Simulation summary

diamond cubic Si (Fd-3m), divacancy (V2) (v(Si)–v(Si)), charge +1, spin 1/2, about C2h symmetry, nucleus: Si with 4 Si at 2.36 Å, 5.88 Å from the atom with the most spin, mean of 2 alike
functional: PBEsol on HSE06 geometries
remark: the ground state is unsure; not the lowest state that a search found
site spin magnetisation (Voronoi-cell integration): 0.009 electrons